DFT results

- CsTlSnF6 (P3m1, trigonal): PBE+SOC (remark: doubtful: it includes the strain energy of another functional's geometry) E_mix (ref. Tl2SnF6 and Cs2SnF6, both P-3m1) 7.872 meV atom⁻¹
- beta-zirconium monosilicide (Cmcm, orthorhombic), neutral N interstitial, 24-atom cell: PBE maximum host-atom displacement Δr_max 0.131 Å